formula; space group; case; theory; remark; result
gaseous AuO; -; name: gold monoxide; PBE0-D3(BJ)//ωB97X-D3(BJ); not checked against measurements; "IP_vert 9.87 eV; adiabatic ionization energy 9.89 eV; vertical first electron affinity 2.07 eV; EA_adiab 2.12 eV; anion vertical detachment energy 2.08 eV"
N-site Ti substitutional in a freestanding hexagonal BN sheet; -; -; rev-vdW-DF2; "the same atoms are lower as another defect; depends on the cell's size; not checked against measurements"; formation energy when neutral (from hcp Ti and N2 gas) 9.66 eV
the reaction Ti(N(CH3)2)3(NH2)(Cp)* + H* → Ti(N(CH3)2)2(NH2)(Cp)* + HN(CH3)2* on N/Ti-terminated TiN(100); -; -; harmonic transition-state theory on rev-vdW-DF2; "this method missed its lab check on barriers; the saddle is only one stage's, and another may be higher; DFT didn't follow the whole path"; "log10(k_f/s⁻¹) at 200 °C, per site at unit coverages 3.9; log10(k_f/s⁻¹) at 300 °C, per site at unit coverages 5.5; log10(k_f/s⁻¹) at 400 °C, per site at unit coverages 6.6; log10 of the site-normalized backward rate constant in s⁻¹ at unit coverages, 300 °C -10.8"
electron-induced dipolar dissociation of gaseous GaF2 into F⁻ and GaF⁺; -; -; B2GP-PLYP-D3(BJ)//ωB97X-D3(BJ); not checked against measurements; E_th (thermochemical, 0 K) 10.08 eV
WO(N(CH3)2) adsorbed on W(110); -; -; RPBE//rev-vdW-DF2; the same calculation in rev-vdW-DF2 missed its lab check; formation energy (reference states: W(s), CH4(g), NH3(g), H2O(g), H2(g)) 1.08 eV
B2 MgTl; Pm-3m; -; RPBE + Boltzmann transport with electron-phonon scattering; the same calculation in r2SCAN missed its lab check; "phonon contribution to the electrical resistivity at 295 K 13.9 μΩ-cm; electron mean free path at 295 K, ρλ/ρ_ph 7.04 nm"
polar orthorhombic (Pca21) Hf0.5Zr0.5O2 with Lu on 12.5% of the cation sites and Ta on 12.5% of the cation sites; -; zero stress, single Hf12Zr12Lu4Ta4O64 SQS, single domain, axis 1 ∥ long axis, axis 3 ∥ P (fluorite reference); HSE; not checked against measurements; "e33 -1.42 C/m²; e31 -2.30 C/m²; e32 -1.63 C/m²; e15 -0.38 C/m²; e24 0.59 C/m²"
rutile TiO2 with 2 Ga for Ti and 1 O vacancy in 24 formula units; -; lowest arrangement found, stress-free, space group Amm2, the ideal rutile cell's axes a ≤ b; PBEsol on r2SCAN+rVV10 geometries; this method missed its lab check; "clamped-ion permittivity ε_∞,a 6.85; ε_∞ (E ∥ b) 6.85; optical-frequency dielectric constant for E ∥ c 8.20"
electron-impact cracking of AsHBr2 gas to AsBr2⁺ + H + 2e⁻; -; -; PBE0-D3(BJ)//ωB97X-D3(BJ); not checked against measurements; E_th (thermochemical, 0 K) 11.05 eV
rutile TiO2 with 1 Ca for Ti and 1 O vacancy in 8 formula units; -; lowest arrangement found, stress-free, space group Cm, the ideal rutile cell's axes a ≤ b; GGA-PBEsol; "not checked against measurements; undoped rutile TiO2 comes out much too soft; includes local shifts around the defects"; "mean Ti polar displacement along the a axis 0.015 Å; average polar displacement of Ti along b 0.015 Å; average polar displacement of Ti along c 0.007 Å; ionic polarization P_ion (nominal charges) 1.5 μC/cm2"
bare C54-TiSi2(001); -; "reaction [C2H3O2]* + Hf(NMe2)4 → NMe2* + [C2H3O2]Hf(NMe2)3* (Hf(NMe2)4 = tetrakis(dimethylamido)hafnium) at a full inhibitor layer of acetic acid (bound by AcOH → C2H3O2* + H*; 3.2 per nm²), 1.57 nm² cell, gas at 10 Pa"; transition-state theory on r2SCAN+rVV10; "not checked against measurements; from a constrained structure, not a true saddle; the slab has a lower form; with estimated vibrations"; "Arrhenius activation energy at 250 °C, relative to the adsorbed state 0.54 eV; log10 of the prefactor of the reaction from the adsorbed state in s⁻¹ at 250 °C 8.1; log10 k_fwd (k_fwd in s⁻¹, adsorbed reactant) at 250 °C 2.9; log10 of the reverse rate constant in s⁻¹ at 250 °C 12.7; base-10 logarithm of the per-site forward rate in s⁻¹ at 250 °C, assuming no reverse reaction -4.4"
single S atom adsorbed on the fcc Cu(110) surface in each periodic cell; -; surface cell area 108 Å²; r2SCAN + Boltzmann transport; this method missed its lab check; "diffuse scattering fraction 1 - p (0 for specular scattering) 0.418; dρ/d(1/t) per surface in the thick-film limit, averaged over transport directions 5.50 μΩ cm nm; thickness-normalized surface resistivity contribution, Δρ·t per surface, thick film, [1-10] current direction 4.74 μΩ cm nm; thickness-normalized surface resistivity contribution, Δρ·t per surface, thick film, [001] current direction 6.27 μΩ cm nm; diffuse scattering cross-section per defect, σ_diff 33.5 Å²; Δ(ρd) at 1 defect/nm², relative to the clean surface 4.40 μΩ cm nm"
amorphous In-Ga-Zn-O (In:Ga:Zn = 3:2:1); -; "O atom (neighbours Ga at 1.82 Å (which has 3 O), In at 2.14 Å (6 O), In at 2.17 Å (6 O); 2.98 Å from the defect) at an O vacancy (charge +1; the missing O was bonded to 1 In and 2 Ga; nearest metals Ga at 1.8 Å, Ga at 2.1 Å, In at 2.6 Å, Ga at 3.3 Å and Zn at 3.6 Å)"; LAK on r2SCAN geometries; "a learned potential made the glass; it may ionize in a larger cell; this form is never the stable one in HSE06"; "s contribution to the local spin moment in the PAW sphere 0.005 electrons; spin-up minus spin-down p occupancy of the atom's PAW sphere 0.041 electrons"
a-InGaZnO4 model prepared by cooling at 3 K/ps; -; "O atom (bonded to 3 Ga; 2.54 Å from the defect) at an O vacancy holding two H (charge +2; as one H on metal and a hydroxyl; the missing O was bonded to 3 Ga; nearest metals Ga at 1.6 Å, Ga at 2.1 Å, Ga at 2.7 Å, Ga at 2.9 Å and In at 3.4 Å)"; HSE06 on r2SCAN geometries; "such values missed their lab check; a learned potential made the glass; includes a lasting rearrangement of the glass"; ¹⁷O QCC (C_Q) 5.34 MHz
β-Si3N4; P63/m; N on Si's site, charge +2, spin 1/2, about Cs symmetry, nucleus: Si with 4 N at 1.73 to 1.76 Å, 3.34 Å from the atom with the most spin, mean of 2 alike; r2SCAN on HSE06 geometries; the isotropic part lacks core polarization; "isotropic hyperfine constant a(²⁹Si) 2.83 MHz; axial component b of the ²⁹Si hyperfine tensor (A∥ = a + 2b) -0.52 MHz"
the gas-phase ion-pair formation e⁻ + FeO(OH) → Fe(OH)⁺ + O⁻ + e⁻; -; -; B2GP-PLYP-D3(BJ)//ωB97X-D3(BJ); "not checked against measurements; a ground state's spin is unsure"; E_th (thermochemical, 0 K) 10.68 eV